DFT results

rutile stannic oxide, point defect Pt_Sn, charge +1, spin 1/2, about D2h symmetry, nucleus: Pt with 6 O at 1.94 to 2.00 Å, part of the defect and with the most spin by PBEsol on HSE06 geometries (remark: transition-metal guests' couplings missed their lab check; much of the isotropic part may be the PAW potential's error; the orbital term is left out, and may be large) -> A_iso(¹⁹⁵Pt) -502 MHz